DFT results

Formula  Symmetry  Case  Method  Remark  Result
SrPtAl₂Si  No. 107  (100) face, 8.4 Å film  DFT (PBEsol)  -  theoretical band gap 0.00 eV
Au₉CuAg₂  No. 65  -  r2SCAN meta-GGA  -  compression modulus 143 GPa
BaAg₂VS₄  No. 23  (010) face, 10.5 Å film  PET-OMat-S (machine-learned potential)  -  surface energy per unit area 0.19 J m-2
IrPt₃Ni₃  No. 148  -  PET-OMat-S (machine-learned potential)  -  compression modulus 223 GPa
Ni₅Ge₂  No. 66  neutral germanium vacancy (VGe), 28-atom cell, Ni-rich  MACE-MPA-0 (machine-learned potential)  -  defect formation energy 1.46 eV
Sn2TeS6  P-31m  -  HSE06+D3  -  volume per atom 24.0 A^3/atom
ordered In₀.₈₇₅Al₀.₁₂₅P₀.₅As₀.₅  No. 35  neutral arsenic vacancy (VAs) (next to 4 In), 32-atom cell, from the pure elements  AM05  doubtful: it includes the strain energy of another functional's geometry  defect formation energy 2.51 eV
ordered GaTe₀.₃₇₅Se₀.₅S₀.₁₂₅  No. 1  bromine-on-tellurium substitution (BrTe) (site 1 of 3), 1 in 6  rVV10  doubtful  substitutional energy -0.12 eV